crystal & space group & method & remark & mixing energy relative to W$_3$OsS$_4$ and Cr$_3$OsS$_4$ in the P$\bar{1}$ structure [meV atom⁻¹] \\
\hline
Os$_2$W$_3$Cr$_3$S$_8$ & No. 1 & DFT (LDA) & doubtful: it includes the strain energy of another functional's geometry & 7.630 \\